Calculated properties

[DFT-r2SCAN] ScAu6Si2 (space group P4/mmm): NN Si–Si separation = 2.24 Å, shortest Au–Si distance = 2.45 Å, NN Au–Au separation = 2.96 Å, shortest Sc–Si distance = 3.16 Å
[DFT-r2SCAN] LaRhS3 (space group Pnma): shortest Rh–S distance = 2.35 Å, shortest La–S distance = 2.97 Å
[r²SCAN+rVV10] C13H9IN2O2 (space group P-1): shortest C–H distance = 1.08 Å, shortest O–N distance = 1.23 Å, shortest C–N distance = 1.28 Å, NN C–C separation = 1.38 Å, shortest C–I distance = 2.11 Å
[DFT-r2SCAN] PbUHfO6 (space group P-31c): shortest Hf–O distance = 2.09 Å, shortest U–O distance = 2.09 Å, shortest Pb–O distance = 2.59 Å
[r²SCAN+U] Na2MgCo3O8 (space group C2/m): shortest Co–O distance = 1.86 Å, shortest Mg–O distance = 2.00 Å, shortest Na–O distance = 2.33 Å
[r²SCAN+U] Fe3OF5 (space group Pmn2_1): shortest Fe–O distance = 1.90 Å, shortest Fe–F distance = 1.97 Å
[DFT-r2SCAN] Y2NiPt (space group P2_1/m): NN Ni–Ni separation = 2.56 Å, shortest Y–Ni distance = 2.82 Å, NN Pt–Pt separation = 2.85 Å
[r²SCAN+rVV10] InSnBr3 (space group R-3): shortest Sn–Br distance = 2.77 Å, shortest In–Br distance = 3.22 Å
[r²SCAN+rVV10] PbGe3Br8 (space group R-3m): shortest Ge–Br distance = 2.82 Å, shortest Pb–Br distance = 3.00 Å
[DFT-r2SCAN] Sc2TaPt9 (space group P4/mmm): NN Pt–Pt separation = 2.77 Å, shortest Ta–Pt distance = 2.77 Å, shortest Sc–Pt distance = 2.78 Å
[r²SCAN+rVV10] RaMn2As2 (space group I4/mmm): shortest Mn–As distance = 2.55 Å, shortest Ra–As distance = 3.55 Å
[DFT-r2SCAN] SrPd2In (space group R-3m): shortest Pd–In distance = 2.72 Å, shortest Sr–Pd distance = 3.08 Å
[r²SCAN+U+rVV10] Fe2TiCl8 (space group C2/m): shortest Fe–Cl distance = 2.18 Å, shortest Ti–Cl distance = 2.35 Å
[DFT-r2SCAN] TiCuGeAs (space group P4/nmm): shortest Cu–As distance = 2.50 Å, NN Ge–Ge separation = 2.55 Å, shortest Ti–As distance = 2.69 Å
[DFT-r2SCAN] ScMn4Pd15 (space group P4/mmm): shortest Mn–Pd distance = 2.75 Å, NN Pd–Pd separation = 2.75 Å, shortest Sc–Pd distance = 2.77 Å
[r²SCAN+rVV10] BaAg2SiTe3Se (space group P1): shortest Si–Se distance = 2.28 Å, shortest Si–Te distance = 2.51 Å, shortest Ag–Se distance = 2.65 Å, shortest Ag–Te distance = 2.71 Å, shortest Ba–Se distance = 3.47 Å
[DFT-r2SCAN] RuPdGa2 (space group P4/mmm): shortest Ru–Ga distance = 2.58 Å, shortest Pd–Ga distance = 2.68 Å
[r²SCAN+U] La3CeO4Cl4 (space group Pmm2): shortest Ce–O distance = 2.36 Å, shortest La–O distance = 2.39 Å, shortest La–Cl distance = 3.17 Å, shortest Ce–Cl distance = 3.18 Å
[DFT-r2SCAN] SrCu2Zn5 (space group Immm): shortest Cu–Zn distance = 2.37 Å, shortest Sr–Cu distance = 3.17 Å
[DFT-r2SCAN] HfNb3C4 (space group Pm-3m): shortest Hf–C distance = 2.26 Å, shortest Nb–C distance = 2.26 Å
[DFT-r2SCAN] SrMg4Pt2 (space group P4_2/mnm): shortest Mg–Pt distance = 2.72 Å, shortest Sr–Pt distance = 3.22 Å
[r²SCAN+rVV10] Ba2TiSeS3 (space group Immm): shortest Ti–S distance = 2.37 Å, shortest Ti–Se distance = 2.47 Å, shortest Ba–S distance = 3.09 Å
[DFT-r2SCAN] Sc3Zn8 (space group Immm): NN Zn–Zn separation = 2.45 Å, shortest Sc–Zn distance = 2.91 Å
[r²SCAN+rVV10] CsAgBiCl6 (space group C2): shortest Ag–Cl distance = 2.46 Å, shortest Bi–Cl distance = 2.61 Å, shortest Cs–Cl distance = 3.41 Å